DFT results

We ran WC on PbGe<sub>3</sub>Te<sub>4</sub> [R3m, no. 160] (2 GPa) and found that its calculated band gap is 0.45 eV.

When Ni<sub>5</sub>CuGa<sub>4</sub> [P4/mmm, no. 123] is calculated with PBEsol (remark: doubtful), the density is 8.998 g/cm³.

When In<sub>2</sub>Ga<sub>5</sub>N<sub>7</sub> [R3m, no. 160] is calculated with GFN1-xTB (tight binding), the elastic constant C44 is 38.86 GPa, the Poisson's ratio (Hill average) is 0.292, the Vickers hardness (empirical estimate) is 6.706 GPa, the longitudinal speed of sound in a polycrystal is 5.132 km/s, the transverse speed of sound in a polycrystal is 2.780 km/s and the elastic Debye temperature is 383.6 K.

When KNa<sub>2</sub>YCl<sub>6</sub> [R3, no. 146] is calculated with MACE-MPA-0 (machine-learned potential), the elastic constant C44 is 7.39 GPa, the Poisson's ratio (Hill average) is 0.315, the longitudinal speed of sound in a polycrystal is 3.454 km/s, the transverse speed of sound in a polycrystal is 1.796 km/s and the elastic Debye temperature is 193.3 K.

We ran r2SCAN on WCo<sub>2</sub> [C2/m, no. 12] (6 GPa) and found that its volume is 11.6 Å³/atom.

We ran r2SCAN+D3(BJ) on C<sub>4</sub>H<sub>8</sub>N<sub>2</sub>O<sub>2</sub>Se [P-1, no. 2] (ε<sub>biax</sub> = -1% in the (010) plane) and found that its volume is 9.5 Å³/atom.

When 10H-ZnS [P63mc] (+1.5% shear strain between [11-20] and [1-100]) is calculated with Stillinger-Weber (force field), the energy relative to the unstrained cell is 0.306 meV/atom and the shear stress is 0.336 GPa.

When Sc<sub>4</sub>BSb<sub>2</sub> [I4/mmm, no. 139] is calculated with SevenNet-0 (machine-learned potential), the bulk modulus is 74 GPa.